Computed values

adsorbate-free Mo(110), surface Mo atom (bonded to 10 Mo, and to Cl of the adsorbate; level with the adsorbate-free surface's top heavy atom; one of 9 alike) beside reacted GeCl4 (split into Ge (on Mo) and 4 × Cl (on Mo)), 0.89 nm⁻² coverage | PBEsol ΔSCF on r2SCAN+rVV10 geometries (remark: its lab check passed, but had no case like this; other products may be lower) | core-level Mo 3d5/2 binding energy (from the Fermi level, calibrated to one measured line) 227.70 eV | core-level Mo 3d5/2 binding-energy shift (relative to the substrate's own line) -0.20 eV
amorphous Al2O3 with 7.2 OH per nm², Mo atom (in a molecule with no bond to the surface; bonded to 12 C) of intact adsorbed Mo(C6H6)2, coverage 0.90 per nm² | PBEsol ΔSCF on r2SCAN+rVV10 geometries (remark: its lab check passed, but had no case like this; one small patch, and a learned potential made the glass; the surface is metastable, as it has a lower form; its calibration, in a metal, may not carry over; less sure for a transition metal in a compound) | core-level Mo 3d5/2 binding energy (from the vacuum level of the adsorbate-free surface, calibrated to one measured line) 231.99 eV